Calculated properties

ordered CdS0.2Se0.8 (I-4, No. 82) / r2SCAN+D3(BJ)-ATM / formation energy: -0.76 eV/atom
ordered Ba0.5Sr0.5PtAs (P-3m1, No. 164) / r2SCAN+SOC / volume: 24.8 Å3/atom
Tl2LiIrCl6 (I4/m, No. 87) / r2SCAN / formation energy: -1.17 eV/atom
Au3Cd2 (I4/mmm, No. 139), keeping the Au3Ag2 lattice / r2SCAN / softest optical mode frequency at q = 0 (negative if unstable): 44.15 1/cm